Calculations on Ca2CrRuO6 (P21/c) with r²SCAN+U and HSE06 yield a static permittivity of 21.9.
Calculations on orthorhombic SrBa3Si2 (Pmc2_1) with r2SCAN yield a static permittivity of 30.1.
With r2SCAN, we obtain for trigonal Mg4Sb2O9 (P-3c1) a static permittivity of 9.2.
Calculations on BaSrNF (R3m) with r2SCAN yield a static permittivity of 20.2.
Calculations on LiUN2 (I41/amd) with r²SCAN and HSE06 yield a static permittivity of 26.6.
Calculations on triclinic W2ZnCuO8 (P1) with r²SCAN and HSE06 yield a static permittivity of 16.2.
With r²SCAN and r²SCAN+rVV10, we obtain for InSbSe (Pm) a static permittivity of 9.8.
With r²SCAN+U and HSE06, we obtain for CaMn2O2(PO4)2 (Fddd) a static permittivity of 23.0.
Calculations on trigonal Zn2MgAs2 (P-3m1) with r2SCAN yield a static permittivity of 28.7.
Calculations on orthorhombic Al5Sb3Se3 (Pmm2) with r²SCAN and r²SCAN+rVV10 yield a static permittivity of 9.7.
With r²SCAN+U and HSE06, we obtain for rhombohedral MnGeS3O12 (R3c) a static permittivity of 6.6.
Calculations on hexagonal Ga2CaP2 (P6_3/mmc) with r2SCAN yield a static permittivity of 16.1.
Measurements on CaGa2S4 (Fddd) find a static permittivity of 15 (orthorhombic). With r2SCAN, we obtain for orthorhombic calcium thiogallate (Fddd) a static permittivity of 10.3.
With PBEsol+U, we obtain for orthorhombic MoWO4 (Cmmm) a static permittivity of 22.7.
With r2SCAN, we obtain for monoclinic OsPS (P2_1/c) a static permittivity of 20.9.
Calculations on ZrGe2O6 (C2/c) with r2SCAN yield a static permittivity of 8.5.